Calculated properties

Calculations on a free-standing (110) slab of nonpolar orthorhombic (Pbcn) ZrO2 with 4 cation layers (indexed on a 5.0 × 5.6 × 5.2 Å cell, with 2 H2O taken up on each face per 39 Å² cell) with r²SCAN+rVV10 (remark: not checked against measurements; the Pbcn crystal isn't quite a minimum; it may have no barrier to the lower form; sensitive to the arrangement of H; only metastable; the k-mesh can miss a band edge) yield an EA (bulk band edge, mean of both faces) of 1.85 eV.
With r²SCAN+rVV10, we obtain for the band of the O-H stretch of hydrogen-bonded OH bonded to Si (the higher in wavenumber of 2 such; one mode per cell) at the reacting site after the step O-SiH3* + H2O → O-SiH2(OH)* + H2 (earlier: SiH3(NiPr2) binds at O-H and loses NiPr2 as HNiPr2) on (101)-oriented alpha-cristobalite SiO2 with 4.9 Q3 Si-OH surface sites per nm² (1.6 nm² cell) (remark: such values missed their lab check in r2SCAN+rVV10; the product may have lower forms) a harmonic vibrational frequency of 3600 cm-1 and a harmonic wavenumber ν̃ of the deuterated analogue (D instead of H) of 2621 cm-1.
Calculations on an isolated 0.61 nm thick (100) slab of Al3Sc in Pm-3m (3 atomic layers, both faces Al-terminated, with 6 H atoms/nm² adsorbed in an ordered layer on the top face) with RPBE on rescaled r²SCAN geometries (remark: this method missed its lab check on elements' work functions) yield a (Φ_top + Φ_bottom)/2 of 4.12 eV.
Calculations on the gas-phase dissociative ionization e⁻ + MeCp → C6H6⁺ (SMILES CC1=CC=C[C]1) + H + 2 e⁻ (parent molecule: methylcyclopentadienyl radical) with CCSD(T)//ωB97X-D3(BJ) (remark: not checked against measurements; a ground state's spin is unsure) yield a 0 K thermochemical limit for the reaction of 13.08 eV.
With r²SCAN, we obtain for a Zn atom (bonded to 5 O at 2.00 to 2.27 Å) (the lower in coupling of 2 such) in low-density a-InGaZnO4 (ρ = 5.24 g/cm³) (defect-free, quenched sample 6) (remark: such values missed their lab check; a learned potential made the glass) a ⁶⁷Zn C_Q of -10.6 MHz and an EFG asymmetry parameter η of 0.82.
Calculations on CNH* on NiSi(010) (Ni/Si termination, cell with b < a < c) with optB88-vdW//rev-vdW-DF2 (remark: the same calculation in rev-vdW-DF2 missed its lab check) yield a formation energy (gas-phase references: CH4, NH3, H2) of 1.71 eV.
Calculations on the gas-phase reaction AsMeCl2 → AsCl2 + Me with ωB97M(2)//PBE0-D3(BJ) yield a bond dissociation enthalpy, ΔH_298 of 270.5 kJ/mol.
With rev-vdW-DF2, we obtain for surface-bound SiH2Cl2 on silicon-terminated tetragonal WSi2(112) (remark: this method missed its lab check) an E_ads (negative if bound) of -0.38 eV and a formation energy (gas-phase references: HCl, SiH4, H2) of -1.97 eV.
Calculations on an isolated pair of neutral He and B atoms (lowest electronic state found, relative to the separate atoms) with scalar-relativistic LDA (remark: not checked against measurements) yield an energy relative to the separated atoms at R = 2 Å of 0.084 eV, an energy relative to the separated atoms at R = 2.2 Å of 0.014 eV, an energy relative to the separated atoms at R = 2.4 Å of -0.015 eV and an energy relative to the separated atoms at R = 2.6 Å of -0.024 eV.
With CCSD(T)//ωB97X-D3(BJ), we obtain for the gas-phase dissociative ionization e⁻ + C2H5Cl → C2H5 + Cl⁺ + 2 e⁻ (parent molecule: chloroethane) a 0 K thermochemical limit for the reaction of 16.45 eV.
With r²SCAN, we obtain for an In atom (bonded to 6 O; 3.78 Å from the defect) (the higher in coupling of 2 such) at an O vacancy holding two H (charge +2; as one H on metal and a hydroxyl; the missing O was bonded to 2 In, 1 Ga and 1 Zn; nearest metals In at 1.6 Å, Ga at 2.4 Å, In at 2.5 Å, Zn at 2.8 Å and In at 3.7 Å) in amorphous InGaZnO_x (In/Ga/Zn molar ratio 4/1/1) (remark: such values missed their lab check, which had only other elements; a learned potential made the glass) a ¹¹⁵In quadrupole coupling C_Q (eQV_zz/h) of 352 MHz and an EFG asymmetry parameter η of 0.74.
With r²SCAN+rVV10, we obtain for GaCl3 adsorbed at the bare (100) facet of TiN (coverage 0.86 per nm², intact) (remark: partly dissociated, with a bond stretched by over 18%; at best metastable, as a reacted form is lower in r2SCAN+rVV10) a shortest Ga(adsorbate)-Ti(surface) bond length of 2.98 Å, a shortest Cl(adsorbate)-Ti(surface) bond length of 2.44 Å and a largest change in d(Ga–Cl) from the free to the adsorbed molecule of 0.547 Å.
With scalar-relativistic ωB97M-V, we obtain for the aluminum–bismuth neutral-atom pair in isolation (lowest electronic state found, relative to the separate atoms) (remark: not checked against measurements; lacks spin-orbit coupling, which matters here) an energy relative to the separated atoms at R = 1 Å of 136.8 eV, an energy relative to the separated atoms at R = 1.1 Å of 88.60 eV, an energy relative to the separated atoms at R = 1.2 Å of 58.50 eV, an energy relative to the separated atoms at R = 1.3 Å of 39.11 eV, an energy relative to the separated atoms at R = 1.4 Å of 26.23 eV and an energy relative to the separated atoms at R = 1.5 Å of 17.46 eV.
Calculations on delta-Ni5Ga3 (with the a axis shorter than b) with r²SCAN+SOC (remark: not checked against measurements) yield a spin-summed Fermi surface area of 23.4 Å⁻², an average carrier speed at the Fermi level of 4.37 ×10⁵ m/s and a N(EF) of 0.472 states/(eV atom).
With rev-vdW-DF2, we obtain for HI adsorbed on Si-terminated HfSi(210) (axes b < c < a) a shortest adsorbate-to-substrate I–Hf bond distance of 2.99 Å and a length of the I–H bond in the adsorbed state of 1.67 Å.
Calculations on the CH3NCCH2* + O* → CH3NCCH* + OH* step on the (10-11) surface of Ru with rev-vdW-DF2 (remark: this method missed its lab check) yield a ΔE‡ from the separately adsorbed reactants of 1.51 eV.
With r²SCAN, we obtain for diffusion of the Al vacancy along the coincidence interface of Al3Sc(111) with N-terminated WC-type TaN(0001) (matched at 1:4 surface cells, rotated by 0°, TaN strained by -1.6% and -1.6%) (remark: this method missed its lab check; an idealized interface) a migration energy along [10-1] of 1.11 eV, a migration energy along [-12-1] of 1.11 eV, a lowest-direction migration energy relative to bulk of 0.06 eV and a migration barrier in the easiest direction minus the bulk's, plus the segregation energy of -0.68 eV.
Calculations on gaseous Ni(CO)3(N2) (name: tricarbonyl(dinitrogen)nickel) with ωB97X-D3(BJ) yield a Hirshfeld charge on Ni of -0.05 e, a Hirshfeld charge q(CO) of each carbonyl ligand of -0.01 e and a Hirshfeld charge on the dinitrogen ligand of 0.08 e.
With PBE0-D3(BJ)//ωB97X-D3(BJ), we obtain for the gas-phase ion-pair formation e⁻ + GeMe(OH)3 → Ge(OH)3⁻ + CH3⁺ + e⁻ (remark: not checked against measurements) a 0 K thermochemical limit for the reaction of 11.00 eV.
Calculations on the Σ83 (735)[11-2] symmetric tilt grain boundary in bcc Mo with r²SCAN (remark: not checked against measurements) yield a work of separation relative to the crystal's relaxed free surfaces of 4.45 J/m2 and a bulk work of separation W_sep for the same planes as the GB of 6.55 J/m2.
Calculations on Si_N-v_N in beta-Si3N4 (on the N site with 3 Si neighbours at a mean 1.73 Å and the N site with 3 Si neighbours at a mean 1.74 Å, net spin 1 μB at charge +3 and 0 μB at charge +2) with HSE06 + one-dimensional multiphonon theory (remark: the pair isn't bound at some charges; the repulsion is overstated; such values missed their lab check badly, and real capture can be far faster) yield a hole trapping cross-section at 300 K, direct multiphonon mechanism, trap charge +2 before capture of 7.4e-24 cm², a hole trapping cross-section at 450 K, direct multiphonon mechanism, trap charge +2 before capture of 1.2e-22 cm², a direct multiphonon rate coefficient for hole capture at T = 300 K into the defect with initial charge q = +2 of 8.6e-17 cm³/s and a thermal activation energy of σp near 300 K, hole capture by the defect in charge state +2 of 0.19 eV.
Calculations on the aqueous reaction HF + [SiH2(BH3)(SiH2OH)]⁻ → SiH2F(OH) + [SiH3(BH3)]⁻ (undissociated molecules at 1 mol/L in pure water, no explicit solvent) with LC-ωPBE-D3(BJ)/SMD//B3LYP-D4 (remark: ωB97M-V favors borates' fluorination far too much, to judge by measurements; the continuum hydrates HF too weakly; continuum solvation is poor at so high a charge) yield a ΔG at 25 °C of -133.6 kJ/mol.
With HISS + transition-state theory with a kT/h prefactor, we obtain for an O vacancy near the interface of amorphous HfO2 on amorphous SiO2 (1.5 Å into the amorphous SiO2 from interface 1, total charge 0, reaction: the O vacancy + H2 → 2 H on its cations) (remark: one path at one site in one model; the H2 is bound to the site; not checked against measurements) a log10 of the ZPE-corrected reverse rate constant in s⁻¹ at 125 °C of 2.0 and a log10 of the ZPE-corrected reverse rate constant in s⁻¹ at 400 °C of 6.7.
Calculations on bis(cyclopentadienyl)dimethylhafnium adsorbed on a full inhibitor layer of trimethoxy(propyl)silane (bound by Si(nPr)(OMe)3 → SiC5H13O2* + CH2O* + ½ H2; 2.0 per nm²) on pristine W(110) (1.48 nm² cell) with rev-vdW-DF2//r²SCAN+rVV10 (remark: not checked against measurements) yield an adsorption energy of the intact molecule, negative when bound of -0.71 eV.